substitutional fluorine impurity (F_O) in an amorphous oxide of In and Zn in the atomic ratio 1:5, at an O site originally bonded to Zn at 1.94 Å, In at 2.09 Å, In at 2.25 Å, Fermi level at the conduction band minimum, against ½F2 and ½O2 / HISS (remark: a learned potential made the glass; not checked against measurements; one site in one model; may include the glass's own relaxation) / E^f (q = +1) -1.17 eV
an O vacancy holding one H in amorphous In-Ga-Zn oxide (In:Ga:Zn = 2:1:2), mean over sites, Fermi level at the conduction band minimum, against ½O2 and ½H2 / DD-PBE0 (remark: a learned potential made the glass; not checked against measurements) / E^f (q = +1) 3.30 eV
CH₃NHCH₂/Rh(111) adsorption system / optB88-vdW//rev-vdW-DF2 (remark: the same calculation in rev-vdW-DF2 missed its lab check) / E_form (ref. CH₄(g), NH₃(g), H₂(g)) 0.83 eV
Al(CH₃)₂/Cu(111) adsorption system / rev-vdW-DF2 (remark: this method missed its lab check) / formation energy relative to Al(s), CH₄(g) and H₂(g) 0.46 eV
O_i in a-Ga-Zn-O (Ga:Zn = 1:1), at a site where it rests at charge 0 as a peroxide ion, with O bonded to Ga at 1.88 Å, Zn at 1.99 Å, and O bonded to Zn at 1.98 Å, Zn at 1.98 Å, Fermi level at the conduction band minimum, against ½O2 / DFT (r2SCAN) (remark: a learned potential made the glass; not checked against measurements, and a related check on crystals missed; a single hole may be bound too weakly; one site in one model) / E^f (q = -1) 0.23 eV
nitrogen-on-oxygen substitutional defect in InGaZnO₄ (amorphous), at an O site originally bonded to Ga at 1.83 Å, Zn at 1.93 Å, Zn at 1.96 Å, Fermi level at the conduction band minimum, against ½N2 and ½O2 / DD-PBE0 (remark: a learned potential made the glass; not checked against measurements, and a related check on crystals missed; a single hole may be bound too weakly; one site in one model) / E^f (q = 0) 4.36 eV
cyclo[C(CH(CH2)(CH3))CHCHC(CH3)CHCH] adsorbed on Ru(10-15) / RPBE//rev-vdW-DF2 (remark: the same calculation in rev-vdW-DF2 missed its lab check) / formation energy relative to CH₄(g) and H₂(g) 9.46 eV
CH3CHCHN(CH2)CH2 adsorbed on Si-terminated NiSi2(111) / RPBE//rev-vdW-DF2 (remark: the same calculation in rev-vdW-DF2 missed its lab check) / E_form (ref. CH₄(g), NH₃(g), H₂(g)) 6.07 eV
substitutional fluorine impurity (F_O) in an amorphous oxide of Ga and Zn in the atomic ratio 5:1, at an O site originally bonded to Ga at 1.87 Å, Ga at 1.93 Å, Ga at 1.95 Å, Fermi level at the conduction band minimum, against ½F2 and ½O2 / DD-PBE0 (remark: a learned potential made the glass; not checked against measurements; one site in one model) / E^f (q = -1) -0.41 eV
CH₂CH(O)CHCH/Ir(111) adsorption system / r2SCAN+rVV10//rev-vdW-DF2 (remark: the same calculation in rev-vdW-DF2 missed its lab check) / E_form (ref. CH₄(g), H₂O(g), H₂(g)) 3.98 eV
a-In-Ga-Zn-O (In:Ga:Zn = 4:1:1) containing an H_i defect, mean over sites, Fermi level at the conduction band minimum, against ½H2 / hybrid DFT (HSE06) (remark: a learned potential made the glass; not checked against measurements) / E^f (q = +1) -0.95 eV / E_form at charge -1 (only hydride sites included at charge -1) 1.31 eV
CHNH₂/CoSi₂(111) (Si-terminated) / optB88-vdW//rev-vdW-DF2 (remark: the same calculation in rev-vdW-DF2 missed its lab check) / E_form (ref. CH₄(g), NH₃(g), H₂(g)) 1.25 eV
F on O's site in amorphous In-Zn oxide (In:Zn = 1:3), at an O site originally bonded to Zn at 1.93 Å, Zn at 1.96 Å, In at 2.17 Å, Zn at 2.19 Å, Fermi level at the conduction band minimum, against ½F2 and ½O2 / hybrid DFT (HSE06) (remark: a learned potential made the glass; not checked against measurements; one site in one model) / E^f (q = +1) -1.25 eV / E^f (q = -1) 0.62 eV
COH adsorbed on the nitrogen-terminated (101̄1) face of epsilon-phase TaN / r2SCAN+rVV10//rev-vdW-DF2 (remark: the same calculation in rev-vdW-DF2 missed its lab check) / E_form (ref. CH₄(g), H₂O(g), H₂(g)) 1.03 eV
O-site N dopant in amorphous InGaZnO (In/Ga/Zn = 1/1/4), at an O site originally bonded to Ga at 1.84 Å, Zn at 1.99 Å, In at 2.18 Å, Zn at 2.25 Å, Fermi level at the conduction band minimum, against ½N2 and ½O2 / hybrid DFT (HSE06) (remark: a learned potential made the glass; not checked against measurements, and a related check on crystals missed; one site in one model) / E^f (q = +1) 5.97 eV / E^f (q = -1) 3.69 eV
surface-bound CH₂OH on (101̄1)-oriented hexagonal MoSi₂ with silicon termination / RPBE//rev-vdW-DF2 (remark: the same calculation in rev-vdW-DF2 missed its lab check; the surface itself rearranges) / E_form (ref. CH₄(g), H₂O(g), H₂(g)) 1.59 eV